[DFT-r2SCAN] N2ScTa in P63/mmc, #194: elongation of the equilibrium shape = 1.2, flatness of the equilibrium shape = 1, share of the equilibrium shape on its main form of face = 37.1 %, mean surface energy of the equilibrium shape = 2.57 J/m², formation energy of a 5 nm particle = -1.650 eV per atom, sphericity of the equilibrium shape = 0.95
[DFT-r2SCAN] GaIn15O40Pb8 in Cm, #8: calculated band gap = 0.83 eV
[DFT-HSE06] Cu2GeSTe3Zn in P1, #1: calculated band gap = 0.73 eV
[r2SCAN+rVV10] InSb3Te6 in P21/m, #11: density = 6.06 g/cm³, energy above competing phases = 72 meV/atom, cohesive energy = 2.73 eV/atom
[r2SCAN+rVV10] Ba7O24SrTi8 (100) in I4mm, #107 (remark: about 1.1 eV more on a face of like energy): semilocal electron affinity = 3.37 eV, semilocal ionisation energy = 5.61 eV
[r2SCAN+rVV10] LiSbS in P4/nmm: volume = 22.7 Å³ per atom
[DFT-r2SCAN] V2GaN in P63/mmc: largest atomic moment = 0.82 μB, magnetisation = 0.00 T, size of the spin polarisation at Fermi level = 0.00 %, lead of parallel spins over the best other order = -12 meV per magnetic atom
[DFT-HSE06] InSe3Y in R3m, #160: net magnetic moment = 0.00 μB per atom